## SnHf2GeO8 [P2]
r2SCAN meta-GGA results
mixing energy relative to SnGe3O8 and SnHf3O8 in the P2 structure: 17.67 meV atom⁻¹